First-principles data

gaseous Ni(EtCp)(OH)⁻, doublet, anion of: (ethylcyclopentadienyl)(hydroxo)nickel by ωB97X-D3(BJ) -> zero-point energy correction 4.107 eV
aqueous cleavage of the Si-O bond of SiF3-OSO2OH (a cluster model of SiO2 in sulfuric acid) by acid hydrolysis with H3O⁺, plus 3 explicit H2O, etchant conc. 1 M, proceeding associatively by ωB97M-V/SMD//B3LYP-D4 (remark: this method missed its lab check; no saddle was found, so a constrained structure stands in for it; probably too high, as the hydronium must stay beside the bond) -> electronic energy change from the separated reactants to the second transition state, in which a new Si–O bond is formed -56.2 kJ/mol